Simulation summary

Within r²SCAN+D3(BJ), RbICl (space group P-1) (remark: doubtful: it includes the strain energy of another functional's geometry) is found to have a formation enthalpy of -1.64 eV atom⁻¹.
rhombohedral NiRhAl2 (space group R3m) was studied in HSE12s+SOC, where its density of states within about 0.2 eV of the Fermi energy equals 0.347 states/eV per atom and its Fermi velocity averaged over the Fermi surface equals 5.674 10⁵ m/s.
Within rVV10, triclinic HfSnPtSeS5 (space group P1) is found to have a hole conductivity effective mass (directional harmonic mean) of 0.647 m_e, an isotropic shear modulus μ (Hill approximation) of 14.63 GPa, a Hill-averaged Young's modulus of 38.55 GPa, a highest zone-center phonon frequency of the computed cell of 322.3 cm⁻¹ and a Poisson's ratio (Voigt–Reuss–Hill average) of 0.317.
GaAl3Sb2As2 (space group Pmm2) was studied in DFT-r2SCAN (remark: doubtful), where its static dielectric constant equals 12.1.
Within HSEsol, monoclinic Cu2CrScO4 (space group P2/m) (keeping the Cu2CrGaO4 lattice) is found to have a net spin moment of 0.00 Bohr magnetons per atom.
orthorhombic HfTaNi4Si4 (space group Cmmm) (P = 15 GPa) was studied in DFT-PBEsol, where its softest optical mode frequency at q = 0 (negative if unstable) equals 102.0 cm⁻¹.
cubic ScZrNi2 (space group Fm-3m) (keeping the ScZrRu2 lattice) was studied in DFT-r2SCAN, where its density of states within about 0.2 eV of the Fermi energy equals 0.854 states/eV per atom, its Fermi velocity averaged over the Fermi surface equals 4.117 10⁵ m/s and its largest local spin magnetic moment μ_spin equals 0.000 Bohr magnetons.
Within DFT-PBEsol, BaMoO4 (space group Cmcm) is found to have a formation enthalpy of -2.60 eV atom⁻¹. Measurements on BaMoO4 (I41/a) find a formation enthalpy of -373.8 kcal/mol (298 K).